Formula  Space group  Theory  Remark  Formation energy referenced to the R3m phases of WS₂ and WSe₂ [meV/atom]
W₃Se₅S  Cm  LDA  doubtful: it includes the strain energy of another functional's geometry  0.355